Simulation summary

With PBEsol+SOC, we obtain for monoclinic CoCu₅ [C2/m, #12] a density of states within about 0.4 eV of the Fermi energy of 0.765 states/eV per atom, a maximum spin magnetic moment on a single atom of 1.402 μ_B and a largest orbital moment magnitude on any atom of 0.124 μ_B. Calculations on hexagonal zirconium monoxide (uniaxially strained by +1.6% along [1-100], zero transverse strain) with DFT-r2SCAN yield a lowest zone-center optical phonon frequency (negative if imaginary) of 187.5 1/cm. Calculations on rhombohedral TiZrCrMo₃ [R3m, #160] with DFT-PBEsol yield a bulk modulus B of 203 GPa. Calculations on rhombohedral CsLi₂CeCl₆ [R-3, #148] with DFT-PBEsol yield a θD from elastic constants of 169.1 K. Calculations on tetragonal SnTiGe₂Te₂ [P4mm, #99] (uniaxially strained by +2.4% along [001], zero transverse strain) with DFT-PBEsol yield a mean nearest-neighbour distance of 2.877 angstrom, a shortest bond length from Sn to its first coordination sphere of 3.049 angstrom and a longest Sn bond length in the first coordination shell of 3.131 angstrom. With TASK, we obtain for tetragonal BaCaMo₂O₈ [I-4, #82] a calculated energy band gap of 4.5 eV. Calculations on LaTlOSe2 [Aem2] with DFT-PBEsol yield a calculated direct band gap of 0.465 eV. Calculations on tetragonal BaFe₂PAs [I4mm, #107] with PET-OMat-S (machine-learned potential) (remark: without LO-TO splitting) yield a top zone-centre optical mode of 396 1/cm.